First-principles data

tetragonal Zr2InGa (space group P4/mmm) | PET-OMat-S (machine-learned potential) | elastic stiffness constant C44 72.63 GPa | Voigt-Reuss-Hill Poisson ratio ν_VRH 0.284 | polycrystalline P-wave velocity 4.648 km/s | v_t (polycrystal) 2.554 km/s | Debye temperature from elastic constants 309.5 K
RbScC2S6 (space group R-3) | MACE-MPA-0 (machine-learned potential) (remark: doubtful: it relaxed to a cell whose proportions differ from the given one's by over 8%) | elastic stiffness constant C44 6.63 GPa | max. Γ phonon freq. (computed cell) 822.8 cm⁻¹ | Voigt-Reuss-Hill Poisson ratio ν_VRH 0.378 | polycrystalline P-wave velocity 3.922 km/s | v_t (polycrystal) 1.735 km/s | Debye temperature from elastic constants 200.5 K
cubic ZrCo4Sn (space group F-43m) | GGA-PBEsol | elastic stiffness constant C44 59.05 GPa | maximum site-projected spin moment 0.833 μB | Voigt-Reuss-Hill Poisson ratio ν_VRH 0.368 | polycrystalline P-wave velocity 5.293 km/s | v_t (polycrystal) 2.420 km/s | Debye temperature from elastic constants 344.2 K
tetragonal Ca2Ag (space group I4/mmm) | PET-OMAD-S (machine-learned potential) | elastic stiffness constant C44 15.74 GPa | Voigt-Reuss-Hill Poisson ratio ν_VRH 0.288 | polycrystalline P-wave velocity 3.634 km/s | v_t (polycrystal) 1.983 km/s | Debye temperature from elastic constants 212.6 K
rhombohedral NiWF6 (space group R-3) | PET-OMat-S (machine-learned potential) | elastic stiffness constant C44 31.93 GPa | Voigt-Reuss-Hill Poisson ratio ν_VRH 0.167 | polycrystalline P-wave velocity 3.130 km/s | v_t (polycrystal) 1.978 km/s | Debye temperature from elastic constants 267.2 K
Hg3Se2Te (space group P3m1) | PET-OMat-S (machine-learned potential) | elastic stiffness constant C44 11.72 GPa | Voigt-Reuss-Hill Poisson ratio ν_VRH 0.335 | polycrystalline P-wave velocity 2.731 km/s | v_t (polycrystal) 1.360 km/s | Debye temperature from elastic constants 141.8 K
trigonal BaInSb (space group P3m1) | PET-MAD-S 1.6 (machine-learned potential) | elastic stiffness constant C44 26.20 GPa | Voigt-Reuss-Hill Poisson ratio ν_VRH 0.300 | polycrystalline P-wave velocity 3.112 km/s | v_t (polycrystal) 1.663 km/s | Debye temperature from elastic constants 167.0 K
AgGa2SbTe2 (space group I-4m2) | GGA-PBEsol | elastic stiffness constant C44 25.86 GPa | Voigt-Reuss-Hill Poisson ratio ν_VRH 0.322 | polycrystalline P-wave velocity 3.595 km/s | v_t (polycrystal) 1.841 km/s | Debye temperature from elastic constants 198.6 K